crystal; space group; system; theory; remark; result
Ba3SrI4Br4; Pm; -; PBEsol; -; static dielectric constant 10.2
Au2Ga2Se3Te; C2; -; PET-MAD-S 1.6+D3(BJ) (machine-learned potential); -; volume 25.0 Å³/atom
Pt2SeS; Fmmm; -0.75% [100] uniaxial strain; rev-vdW-DF2; -; lowest optical phonon at the zone centre (negative if imaginary) 62.10 cm⁻¹
Mo2Pt3Ni; P-6m2; -; r2SCAN; -; bulk modulus 265 GPa
HfNb3Mo2N6; P3m1; -; PBEsol; -; "elastic constant C33 607.8 GPa; elastic constant C44 104.4 GPa; Poisson's ratio (Hill average) 0.306; longitudinal speed of sound in a polycrystal 7.396 km/s; transverse speed of sound in a polycrystal 3.910 km/s; elastic Debye temperature 596.5 K"
CaGeI4; C2/m; -; LDA; doubtful: it includes the strain energy of another functional's geometry; formation energy -1.33 eV/atom
Sr2Au3Pb; R-3m; -; PET-OMat-S (machine-learned potential); without LO-TO splitting; highest zone-center phonon 132 cm-1
Hf3Fe2Ni; P4/mmm; +2% [100] uniaxial strain; WC; -; calculated band gap 0.00 eV
AgNa2LaI6; R3; -; r²SCAN+D3(BJ); -; "mean electronic relative permittivity 3.971; long-wavelength refractive index (mean over directions) 1.993; birefringence (extraordinary less ordinary index) 0.021"
RbAg2CuS2; I4/mmm; same cell size and shape as RbNa2CuS2; optB88-vdW; without LO-TO splitting; highest zone-center phonon 357 cm-1
LaYAuZn; F-43m; -; LDA; -; "density of states within about 0.2 eV of the Fermi level 0.849 states/eV per atom; mean Fermi velocity 4.083 10⁵ m/s"
SiGe; I212121; -; r2SCAN; -; volume 21.3 Å³/atom
RuP (ruthenium monophosphide); Cmcm; -; PBEsol+DMFT; -; "largest lasting moment of a d shell in the paramagnet 0.096 μB; largest instantaneous moment of a d shell 1.460 μB; mass enhancement of the quasiparticles 1.111"
NbAs; I41md; +2.4% biaxial strain in the (100) plane; rev-vdW-DF2; -; "energy relative to the unstrained cell 14.46 meV/atom; mean in-plane stress, positive in tension 5.341 GPa"
BaSrOsH6; F-43m; -; PBEsol; -; electron effective mass 0.91 m_e
CdHg3Zn4Te8; P3m1; -; PBEsol; -; lowest optical phonon at the zone centre (negative if imaginary) 14.34 cm⁻¹